Simulation summary

C<sub>2</sub>H<sub>6</sub>_ad → 2 CH<sub>3</sub>_ad on Rh(100) by r2SCAN+rVV10//rev-vdW-DF2 (remark: not checked against measurements) -> reaction energy with each species adsorbed separately -0.08 eV
dissociation of adsorbed NH<sub>3</sub> into adsorbed NH<sub>2</sub> and H on I-precovered Mo(321) (6.3 I atoms per nm²), periodic surface cell of 1.11 square nanometres by r2SCAN+rVV10//rev-vdW-DF2 (remark: not checked against measurements) -> reaction energy with each species adsorbed separately -0.81 eV
reaction CuI* + Al* → AlI* + Cu* on Al-terminated θ-CuAl2(001) precovered with 15.7 Al per nm², periodic surface cell of 1.46 square nanometres by RPBE//rev-vdW-DF2 (remark: this method puts whole depositions too far uphill; the surface itself rearranges; it may split as it lands; an adsorbed state may be short-lived) -> reaction energy with each species adsorbed separately -0.21 eV
amorphous SiO2 with one OH group to six Si (modelled as Si36O75H6), reaction Si-OH + H2S → Si-SH + H2O of one molecule with one Si-OH bond, lowest found in a search over such bonds by r2SCAN+rVV10 (remark: this method missed its lab check on reaction energies; the glass is a bond-switching model) -> ΔE<sub>r</sub> (free gas + empty glass → reacted glass + free gaseous byproduct, < 0 if favorable) 0.53 eV
splitting of adsorbed SiClF<sub>3</sub> into adsorbed SiClF<sub>2</sub> and one fluorine adatom on the silicon-terminated (210) face of HfSi (axis lengths b < c < a) by optB88-vdW//rev-vdW-DF2 (remark: not checked against measurements) -> reaction energy with each species adsorbed separately -1.40 eV
Ir(100): O<sub>2</sub>* → 2 O* by r2SCAN+rVV10//rev-vdW-DF2 (remark: not checked against measurements) -> reaction energy with each species adsorbed separately -2.42 eV
reaction HfCpCl2* → HfCl2* + (Cp)* on Hf/N-terminated HfN(100) by RPBE//rev-vdW-DF2 (remark: this method puts whole depositions too far uphill) -> reaction energy with each species adsorbed separately 0.53 eV
otherwise clean Si(001)-2×1, with one P atom in the nearest like top site that isn't bonded to the site, reaction SiH2Cl* → SiH2* + Cl* (decomposition of an adsorbed fragment; the group's Cl moves to a surface Si atom that is three or more bonds from its site, and its Si atom bonds to a surface Si atom that is two bonds from its site) at the two atoms of one dimer (Si-SiH2Cl and Si-Cl), 2.36 nm² cell by r2SCAN+rVV10 (remark: not checked against measurements; the reference surface relaxed to a lower form) -> reaction energy for forming the product at the most favorable site found -0.83 eV
the reaction CH3C(CH3)NCCH3* → CH3C(CH3)N* + CH3C* on Al-terminated Ni2Al3(10-11) by rev-vdW-DF2 (remark: not checked against measurements) -> reaction energy with each species adsorbed separately -1.46 eV
loss of one F atom from adsorbed AlF<sub>2</sub> to the Pt(111) surface, leaving AlF* and F* by RPBE//rev-vdW-DF2 (remark: this method puts whole depositions too far uphill) -> reaction energy with each species adsorbed separately 1.51 eV
H<sub>2</sub>* dissociation to 2 H* on CH<sub>2</sub>CHCH<sub>2</sub>/Ru(0001) at a coverage of 2.9 CH<sub>2</sub>CHCH<sub>2</sub>/nm², periodic surface cell of 1.02 square nanometres by r2SCAN+rVV10//rev-vdW-DF2 (remark: not checked against measurements) -> reaction energy with each species adsorbed separately -0.84 eV
amorphous SiOC (9 at.% C, no H, modeled as Si<sub>42</sub>C<sub>10</sub>O<sub>64</sub>), reaction Si-C + HCl → Si-Cl + H-C of one molecule with one Si-C bond, lowest among the bonds of this kind examined by rev-vdW-DF2 on r2SCAN+rVV10 geometries (remark: the same calculation in r2SCAN+rVV10 missed its lab check on reaction energies; the glass is a bond-switching model) -> reaction energy relative to the gas-phase molecule and the pristine glass (negative = exothermic) -1.69 eV